DFT results

rhombohedral Y8AlSb3Te4 (R-3m, rhombohedral) / MACE-MPA-0 (machine-learned potential) / polycrystalline shear modulus in the Voigt-Reuss-Hill approximation 30.98 GPa / E_Hill 78.17 GPa / C11 93.02 GPa / C12 29.05 GPa / C13 41.71 GPa / C33 81.16 GPa
rhombohedral Cd5Zn2Se3Te4 (R3m, rhombohedral) / MACE-MPA-0 (machine-learned potential) / polycrystalline shear modulus in the Voigt-Reuss-Hill approximation 14.52 GPa / E_Hill 38.80 GPa / C11 62.59 GPa / C12 29.14 GPa / C13 25.04 GPa / C33 71.34 GPa
monoclinic InCoGaF6 (C2, monoclinic) / PET-OMat-S (machine-learned potential) / polycrystalline shear modulus in the Voigt-Reuss-Hill approximation 13.64 GPa / E_Hill 36.48 GPa / νH 0.338 / vL (polycrystal) 3.748 km/s / transverse acoustic velocity vT in polycrystalline form 1.856 km/s / Debye temperature ΘD from the average sound velocity 242.8 K
tetragonal Fe2Co5Zn (I4/mmm, tetragonal) / MACE-MPA-0 (machine-learned potential) / polycrystalline shear modulus in the Voigt-Reuss-Hill approximation 78.16 GPa / E_Hill 205.7 GPa / C11 333.4 GPa / C12 74.50 GPa / C13 157.9 GPa / C33 229.4 GPa
Ca2Sc3S6 (C2/m) / MACE-MPA-0 (machine-learned potential) / polycrystalline shear modulus in the Voigt-Reuss-Hill approximation 41.41 GPa / E_Hill 100.6 GPa / νH 0.215 / vL (polycrystal) 6.343 km/s / transverse acoustic velocity vT in polycrystalline form 3.822 km/s / Debye temperature ΘD from the average sound velocity 451.2 K
trigonal lithium hexafluorozirconate (Li2ZrF6) (P-31m, trigonal) / PET-OMAD-S (machine-learned potential) / polycrystalline shear modulus in the Voigt-Reuss-Hill approximation 36.41 GPa / E_Hill 90.41 GPa / C11 97.33 GPa / C12 28.71 GPa / C13 41.31 GPa / C33 111.7 GPa
rhombohedral Pb5SSe3Te (R3m, rhombohedral) / PET-OMat-S (machine-learned potential) / polycrystalline shear modulus in the Voigt-Reuss-Hill approximation 22.15 GPa / E_Hill 56.73 GPa / C11 70.97 GPa / C12 24.19 GPa / C13 34.38 GPa / C33 59.78 GPa
orthorhombic NiAuIn (Imma, orthorhombic) / SevenNet-0 (machine-learned potential) (remark: doubtful: it relaxed to a cell whose proportions differ from the given one's by over 8%) / polycrystalline shear modulus in the Voigt-Reuss-Hill approximation 33.38 GPa / E_Hill 90.12 GPa / νH 0.350 / vL (polycrystal) 3.603 km/s / transverse acoustic velocity vT in polycrystalline form 1.732 km/s / Debye temperature ΘD from the average sound velocity 219.5 K
monoclinic Mg2PbSnSe4 (P2/m, monoclinic) / PET-OMat-S (machine-learned potential) / polycrystalline shear modulus in the Voigt-Reuss-Hill approximation 27.55 GPa / E_Hill 70.68 GPa / νH 0.283 / vL (polycrystal) 3.980 km/s / transverse acoustic velocity vT in polycrystalline form 2.191 km/s / Debye temperature ΘD from the average sound velocity 248.8 K
tetragonal NbAlW2Ru4Co8 (I4mm, tetragonal) / SevenNet-l3i5 (machine-learned potential) / polycrystalline shear modulus in the Voigt-Reuss-Hill approximation 60.52 GPa / E_Hill 167.2 GPa / C11 323.1 GPa / C12 133.7 GPa / C13 240.6 GPa / C33 323.2 GPa
orthorhombic Co2Pt7 (Fmmm, orthorhombic) / EAM (force field) / polycrystalline shear modulus in the Voigt-Reuss-Hill approximation 76.20 GPa / E_Hill 209.5 GPa / νH 0.375 / vL (polycrystal) 4.423 km/s / transverse acoustic velocity vT in polycrystalline form 1.980 km/s / Debye temperature ΘD from the average sound velocity 275.4 K
Ni3PtAu2Cu9 (Cm) / EAM (force field) / polycrystalline shear modulus in the Voigt-Reuss-Hill approximation 33.04 GPa / E_Hill 91.32 GPa / νH 0.382 / vL (polycrystal) 3.855 km/s / transverse acoustic velocity vT in polycrystalline form 1.683 km/s / Debye temperature ΘD from the average sound velocity 242.6 K
monoclinic FeNi8Ag2 (C2/m, monoclinic) / MACE-MPA-0 (machine-learned potential) / polycrystalline shear modulus in the Voigt-Reuss-Hill approximation 64.04 GPa / E_Hill 170.0 GPa / νH 0.327 / vL (polycrystal) 5.230 km/s / transverse acoustic velocity vT in polycrystalline form 2.652 km/s / Debye temperature ΘD from the average sound velocity 383.5 K
trigonal Mg3Hg3Se2Te4 (P3m1, trigonal) / PBEsol / polycrystalline shear modulus in the Voigt-Reuss-Hill approximation 12.90 GPa / E_Hill 35.04 GPa / C11 61.02 GPa / C12 36.17 GPa / C13 28.45 GPa / C33 61.71 GPa
tetragonal Pd5PbSb (P4/mmm, tetragonal) / PET-OMAD-S (machine-learned potential) / polycrystalline shear modulus in the Voigt-Reuss-Hill approximation 39.80 GPa / E_Hill 109.1 GPa / C11 174.3 GPa / C12 117.4 GPa / C13 126.7 GPa / C33 175.3 GPa
cubic Cr7Sn (Pm-3, cubic) / MACE-MPA-0 (machine-learned potential) / polycrystalline shear modulus in the Voigt-Reuss-Hill approximation 75.46 GPa / E_Hill 200.3 GPa / C11 312.2 GPa / C12 133.5 GPa / C44 67.39 GPa / νH 0.327
rhombohedral CuInSn6 (R-3, rhombohedral) / SevenNet-l3i5 (machine-learned potential) (remark: doubtful: it relaxed to a cell whose proportions differ from the given one's by over 8%) / polycrystalline shear modulus in the Voigt-Reuss-Hill approximation 5.19 GPa / E_Hill 14.97 GPa / C11 56.06 GPa / C12 42.21 GPa / C13 36.33 GPa / C33 47.41 GPa
Mg3Hg3S4Se2 (P3m1) / PBEsol / polycrystalline shear modulus in the Voigt-Reuss-Hill approximation 15.33 GPa / E_Hill 42.06 GPa / C11 77.83 GPa / C12 47.75 GPa / C13 39.81 GPa
GePb6C6Sn (R3m) / SevenNet-0 (machine-learned potential) / polycrystalline shear modulus in the Voigt-Reuss-Hill approximation 15.28 GPa / E_Hill 43.21 GPa / C11 123.8 GPa / C12 68.34 GPa / C13 60.31 GPa / C33 130.9 GPa
Ag2PdAl3 (P3m1) / MACE-MPA-0 (machine-learned potential) / polycrystalline shear modulus in the Voigt-Reuss-Hill approximation 25.48 GPa / E_Hill 68.96 GPa / C11 106.0 GPa / C12 60.28 GPa / C13 57.04 GPa / C33 152.3 GPa
orthorhombic Sn2Zn2SeTe3 (Cmmm, orthorhombic) / PET-OMAD-S (machine-learned potential) / polycrystalline shear modulus in the Voigt-Reuss-Hill approximation 25.03 GPa / E_Hill 64.94 GPa / νH 0.297 / vL (polycrystal) 3.593 km/s / transverse acoustic velocity vT in polycrystalline form 1.930 km/s / Debye temperature ΘD from the average sound velocity 217.6 K
C4F4S3 (P-1) / r2SCAN+D3(BJ) / polycrystalline shear modulus in the Voigt-Reuss-Hill approximation 3.92 GPa / E_Hill 10.31 GPa / νH 0.316
rhombohedral zinc telluride (ZnTe) (R3m, rhombohedral) / r²SCAN / polycrystalline shear modulus in the Voigt-Reuss-Hill approximation 24.94 GPa / E_Hill 64.08 GPa / C11 85.63 GPa / C12 35.68 GPa / C13 26.05 GPa [expt.: ZnTe (F-43m): shear modulus 23.5 GPa, Young's modulus 61 GPa (literature aggregate value)]
ZrTi2S (Cmcm) / PET-OMat-S (machine-learned potential) / polycrystalline shear modulus in the Voigt-Reuss-Hill approximation 72.89 GPa / E_Hill 185.1 GPa / νH 0.269 / vL (polycrystal) 6.463 km/s / transverse acoustic velocity vT in polycrystalline form 3.631 km/s / Debye temperature ΘD from the average sound velocity 473.0 K